DFT results

| formula | space group | case | theory | configurational energy relative to the ordered C2/m structure containing 71% unlike pairs [meV/atom] |
|---|---|---|---|---|
| PdRbCsSe2 | C2/m, no. 12 | ordered C2/m structure with 43% unlike-atom pairs | DFT-HSE06 | -2.540 |